{"compound": "PdTiP", "space_group": "Pnma", "method": "DFT (r2SCAN)", "plasma frequency [eV]": 2.17, "rms band velocity at the Fermi level [×10⁵ m/s]": 2.40, "product of resistivity and mean free path [×10⁻¹⁶ Ω m²]": 28.0, "lowest Drude plasma frequency [eV]": 2.00, "maximum plasma frequency [eV]": 2.29, "ρλ product along the best axis [×10⁻¹⁶ Ω m²]": 25.5}
{"compound": "C7H9BrClNO4", "space_group": "P-1", "method": "r2SCAN+rVV10", "second-order elastic constant C44 [GPa]": 5.0, "second-order elastic constant C55 [GPa]": 12.4, "second-order elastic constant C66 [GPa]": 6.2, "second-order elastic constant C14 [GPa]": 1.2, "second-order elastic constant C15 [GPa]": -2.6, "second-order elastic constant C16 [GPa]": -0.4}